First-principles data

r2SCAN + SOC run on silver magnesium tin telluride (Ag2MgSnTe4) in I-42m, valence-band holes (remark: The undoped crystal's own electrons and holes change the coefficient by 10 μV/K or more up to 10¹⁹ per cm³ at 600 K and up to 10¹⁹ at 900 K, and the second set's often at heavier doping and lower temperature too. Those values, of which some even have their sign reversed, hang on the gap, and on giving electrons and holes the same relaxation time. r2SCAN usually makes a gap too narrow. HSE06 gives these bands a gap of 0.64 eV) finished: absolute Seebeck coefficient S(T = 600 K) at doping level N = 1e+18 cm⁻³ = 8 μV/K, absolute Seebeck coefficient S(T = 600 K) at doping level N = 1e+19 cm⁻³ = 332 μV/K, absolute Seebeck coefficient S(T = 600 K) at doping level N = 1e+20 cm⁻³ = 190 μV/K, absolute Seebeck coefficient S(T = 600 K) at doping level N = 1e+21 cm⁻³ = 82 μV/K